[HSE06] Ba6Sr2Pd (space group Fm-3m), neutral vacant Sr site, 36-atom cell (remark: doubtful): net spin moment of the cell = 2 μB
[DD-r2SCANH] ordered Ga0.125Al0.875P (space group P-42m), Si-for-Al substitution (site 2 of 4), 1 in 14 (remark: doubtful): net spin moment of the cell = 0.000 μB, largest spin moment on one atom = 0.000 μB
[r2SCAN+rVV10] fergusonite yttrium orthoniobate, Ru-for-Y substitution, 1 in 4: net spin moment of the cell = 5 μB, largest spin moment on one atom = 3.608 μB
[r²SCAN] zinc metagermanate ilmenite, Fe-for-Ge substitution, 1 in 8: net spin moment of the cell = 4 μB, largest spin moment on one atom = 3.399 μB